Simulation summary

Formula & Space group & Functional & Remark & Heat of formation [eV per atom] & observed \\
\hline
Zn2Cd3MgS6 & P31m & PBEsol & - & -0.8 & - \\
In2Ti6O & P-3m1 & LDA & doubtful: it includes the strain energy of another functional's geometry & -0.9 & - \\
ordered AuCu2Mg0.5Zn0.5 & C222 & PET-MAD-S 1.6 (machine-learned potential) & - & -0.2 & - \\
MnWTa2 & Pmma & BEEF-vdW & - & -0.1 & - \\
Y3Ca3P3TeS2 & Cm & MACE-MPA-0 (machine-learned potential) & - & -1.7 & - \\
Al2Ti8C3NO2 & Cm & r²SCAN & - & -1.5 & - \\
ordered Sn0.25Ge0.75SSe & P222 & PET-MAD-S 1.6+D3(BJ) (machine-learned potential) & doubtful: it relaxed to a cell whose proportions differ from the given one's by over 8% & -0.3 & - \\
LaPd2Sb2 & P4/nmm & PBEsol & - & -0.9 & - \\
CaLaCo4P4 & P4/mmm & SevenNet-0 (machine-learned potential) & - & -1.0 & - \\
LaUAs2 & P4/mmm & HSE06 & doubtful: it includes the strain energy of another functional's geometry & -1.6 & - \\
Ag2In & I41/amd & PBEsol & - & 0.0 & - \\
Cu3Ir2 & R-3m & HSE06 & doubtful: it includes the strain energy of another functional's geometry & 0.1 & - \\
ordered In0.6Ga0.4P0.2Sb0.8 & Imm2 & HSE06 & doubtful: it includes the strain energy of another functional's geometry & -0.2 & - \\
Ca4MgAg & P4/mmm & rev-vdW-DF2 & doubtful: it includes the strain energy of another functional's geometry & -0.1 & - \\
Sc4Pb5Ge3 & Cm & PBEsol & - & -0.3 & - \\
PtPdTi10 & C2/m & rev-vdW-DF2 & doubtful: it includes the strain energy of another functional's geometry & -0.3 & - \\
Pd4Te & Fdd2 & optPBE-vdW & doubtful: it includes the strain energy of another functional's geometry & -0.1 & - \\
CrN & P63/mmc & PBEsol & - & -0.8 & CrN (Fm-3m): formation enthalpy -123.1 kJ/mol (298 K) \\
SnPd8Pt2 & C2/m & optB88-vdW & doubtful: it includes the strain energy of another functional's geometry & -0.2 & - \\
Ni3CoTa4Ti8 & I4/mmm & PBEsol & - & -0.2 & - \\
ordered SrSnSe1.5S0.5 & Cm & RPA@r2SCAN & - & -1.4 & - \\
ordered CdS0.2Se0.4Te0.4 & Cm & mBEEF & doubtful: it includes the strain energy of another functional's geometry & -0.6 & - \\
Tl2Se5 & C2/m & BEEF-vdW & doubtful: it includes the strain energy of another functional's geometry & -0.2 & - \\
LuCa2SbO6 & R-3 & optPBE-vdW & doubtful: it includes the strain energy of another functional's geometry & -2.9 & - \\